DFT results

ScGaO<sub>3</sub> (P6<sub>3</sub>/mmc) by r²SCAN -> net magnetization 0.00 Bohr magnetons per atom
MgWOsZn (F-43m) by r²SCAN -> net magnetization 0.00 Bohr magnetons per atom
Hf3MoN6 (Ia-3) by r²SCAN -> net magnetization 0.00 Bohr magnetons per atom
Cu2AuBe2 (I4/mmm) by r²SCAN -> net magnetization 0.00 Bohr magnetons per atom
AcCu<sub>8</sub>In<sub>7</sub>O<sub>16</sub> (P2/m) by HSE06 -> net magnetization 0.00 Bohr magnetons per atom
LiBeB<sub>5</sub>As (Cmce) by r2SCAN+rVV10 -> net magnetization 0.00 Bohr magnetons per atom
GeSiO<sub>4</sub> (C222<sub>1</sub>) by r²SCAN -> net magnetization 0.00 Bohr magnetons per atom
GeB<sub>2</sub>O<sub>4</sub> (Ama2) by r²SCAN -> net magnetization 0.00 Bohr magnetons per atom
Ti<sub>4</sub>Au<sub>6</sub>N<sub>3</sub> (P4/mmm) by r²SCAN (remark: the magnetic order is undecided) -> net magnetization 0.00 Bohr magnetons per atom
Ti3N4 (C2/m) by r²SCAN -> net magnetization 0.00 Bohr magnetons per atom
Al2V4O13 (C2/m) by HSE06 -> net magnetization 0.00 Bohr magnetons per atom
Hf<sub>3</sub>NbGaGe<sub>7</sub> (Imm2) by r²SCAN -> net magnetization 0.00 Bohr magnetons per atom
MgTiO<sub>2</sub> (P-6m2) by r²SCAN -> net magnetization 0.00 Bohr magnetons per atom
PdCu<sub>6</sub>Au<sub>6</sub>Zn<sub>3</sub> (P4/mmm) by r²SCAN -> net magnetization 0.00 Bohr magnetons per atom
Ta<sub>12</sub>MoO<sub>33</sub> (C2) by r²SCAN -> net magnetization 0.00 Bohr magnetons per atom
TiWFe4Al2 (I41/amd) by r²SCAN -> net magnetization 0.00 Bohr magnetons per atom
In<sub>7</sub>HfV<sub>7</sub>O<sub>28</sub>(CO<sub>4</sub>) (Cm) by PBEsol -> net magnetization 0.00 Bohr magnetons per atom
K<sub>2</sub>Th<sub>3</sub>As<sub>3</sub>S<sub>2</sub> (I4/mmm) by r2SCAN+rVV10 -> net magnetization 0.00 Bohr magnetons per atom
Ac<sub>2</sub>MgGeO<sub>6</sub> (Cmc2<sub>1</sub>) by HSE06 -> net magnetization 0.00 Bohr magnetons per atom
NbSeS<sub>2</sub> (P-1) by r2SCAN+rVV10 -> net magnetization 0.00 Bohr magnetons per atom
Hg2Mo3IBr7 (P-1) by r2SCAN+rVV10 -> net magnetization 0.00 Bohr magnetons per atom
LaInN2 (Pmc21) by HSE06 -> net magnetization 0.00 Bohr magnetons per atom
AgGa<sub>3</sub>Te<sub>5</sub> (P2<sub>1</sub>3) by r2SCAN+rVV10 -> net magnetization 0.00 Bohr magnetons per atom
Mn4AuB4 (Immm) by PBEsol -> net magnetization 0.00 Bohr magnetons per atom
Ti<sub>3</sub>Fe<sub>2</sub>Hg<sub>2</sub> (I4/mmm) by r²SCAN (remark: the magnetic order is undecided) -> net magnetization 0.00 Bohr magnetons per atom
MoReO<sub>6</sub> (Fm-3m) by r²SCAN -> net magnetization 0.00 Bohr magnetons per atom
Zr<sub>3</sub>Ta<sub>6</sub>PbSnC<sub>7</sub> (P3m1) by r²SCAN (remark: the magnetic order is undecided) -> net magnetization 0.02 Bohr magnetons per atom
MgCdBe<sub>2</sub>S<sub>4</sub> (P222<sub>1</sub>) by r²SCAN -> net magnetization 0.00 Bohr magnetons per atom
La<sub>4</sub>Cu<sub>2</sub>WO<sub>8</sub>Se<sub>2</sub> (Ccce) by r²SCAN -> net magnetization 0.00 Bohr magnetons per atom
CsLa<sub>2</sub>PS<sub>2</sub> (P6<sub>3</sub>/mmc) by r2SCAN+rVV10 -> net magnetization 0.00 Bohr magnetons per atom
Ba<sub>8</sub>Lu<sub>3</sub>HfTa<sub>4</sub>O<sub>24</sub> (Pm-3m) by r²SCAN -> net magnetization 0.00 Bohr magnetons per atom
MgSc<sub>2</sub>HfTe<sub>6</sub> (I4<sub>1</sub>/amd) by r2SCAN+rVV10 -> net magnetization 0.00 Bohr magnetons per atom